Simulation summary

When the Br–vacancy complex in Ru in P6₃/mmc (Br coordinated by 12 Ru) is calculated with r²SCAN+rVV10 on rescaled r²SCAN geometries (remark: not checked against measurements; the small cell strains the interstitial, raising its energy), the vacancy trapping energy of interstitial bromine neglecting zero-point energy (positive when trapping is favorable) is 8.54 eV and the trapping energy of interstitial bromine at the vacancy (positive if trapping is favourable, including r2SCAN zero-point energy) is 8.58 eV.
We ran RPBE on rescaled r²SCAN geometries on the V_Cu–Br complex in CuAl₂ in I4/mcm (Br coordinated by 6 Al and 2 Cu, one Al atom displaced from its own site onto the Cu sublattice) (remark: not checked against measurements; the small cell strains the interstitial, raising its energy) and found that its vacancy trapping energy of interstitial bromine neglecting zero-point energy (positive when trapping is favorable) is 1.07 eV and its trapping energy of interstitial bromine at the vacancy (positive if trapping is favourable, including r2SCAN zero-point energy) is 1.08 eV.
When Br trapped at a vacancy in Ir in Fm-3m (Br next to 12 Ir) is calculated with r2SCAN meta-GGA (remark: not checked against measurements; the small cell strains the interstitial, raising its energy), the vacancy trapping energy of interstitial bromine neglecting zero-point energy (positive when trapping is favorable) is 7.81 eV and the binding energy Eb between the vacancy and the Br interstitial (zero-point vibrations included, positive if binding is favourable) is 7.86 eV.